Simulation summary

| compound | case | functional | remark | Hirshfeld partial charge on Hf in the reaction product [e] | Hirshfeld charge q(Si) at the product's reaction site [e] |
|---|---|---|---|---|---|
| gas-phase reaction Hf(CH3)2Cp2 + cyclo[NHSiH2NHSiH2] → Hf(NHSiH2NHSiH2(cyclo[CHCHCHCHCH]))(CH3)2Cp | second reactant: a molecular model of a silazane ring of two Si; surface modeled: silicon nitride | ωB97X-D3(BJ) | the new group bends back onto the metal, which a surface may not allow | 0.61 | 0.38 |
| gas-phase reaction HfI4 + cyclo[OSiH2OSiH2OSiH2OSiH2] → Hf(OSiH2OSiH2OSiH2OSiH2I)I3 | second reactant: a molecular model of a siloxane ring of four Si; surface modeled: silica | ωB97X-D3(BJ) | the new group bends back onto the metal, which a surface may not allow; the bond is only partly broken in the product | 0.45 | 0.38 |